compound	space group	case	functional	remark	result	observed
α-aluminum oxide	-	-	DFT (PBE)	doubtful	directional harmonic mean hole mass ⟨1/m_h*⟩⁻¹ 1.236 m0	-
ordered AlAs0.5Sb0.5	Cm, no. 8	Cm-type order, 50% pairs of dissimilar atoms	PBE+D3(BJ)	doubtful: it includes the strain energy of another functional's geometry	energy per atom referenced to the Cm-ordered phase with 44% unlike pairs 4.150 meV/atom	-
Ti2CrC2N	I4mm	-	PET-OMat-S (machine-learned potential)	without LO-TO splitting	highest optical phonon frequency at Γ 645 cm^-1	-
Ca3BeF8	Cmmm, no. 65	-	AM05	doubtful	lowest ω_opt(Γ) (< 0 if imaginary) -417.7 cm^-1	-
Sr2TiPbO6	P4/mmm, no. 123	at p = 7.5 GPa	DFT (PBEsol)	-	V/N 12.8 Å^3/atom	-
lithium niobate (LiNbO3)	P21/c, no. 14	[010] axis strained uniaxially by +2%	DFT (PBEsol)	-	lattice parameter along the a axis 6.120 Å; unit-cell edge length b 8.351 Å; cell parameter along the c axis 9.374 Å; density 4.099 g/cm³; average nearest-neighbor distance ⟨d_NN⟩ 1.906 Å; minimum distance from Li to its nearest neighbors 1.907 Å	unstrained LiNbO3 (R3c): density 4.64 g/cm³ (298 K)
ordered Cd0.5Zn0.5O	P3m1, no. 156	at p = 10 GPa	DFT (PBEsol)	without LO-TO splitting	highest optical phonon frequency at Γ 604 cm^-1	-
MnPtAgSn	F-43m, no. 216	-	PW91	-	mean density of states in a window of roughly ±0.2 eV centred on E_F 0.378 states/eV per atom; Fermi velocity averaged over the Fermi surface 6.279 10⁵ m/s; spin polarization near the Fermi level -7.28 %; largest local spin magnetic moment μ_spin 3.821 Bohr magnetons	-